Calculated properties

Task: estimate the r2SCAN meta-GGA result for CaSn2O5 (space group C2/c).
Answer: mean distance from the Sn site to its first shell of neighbours 2.015 Å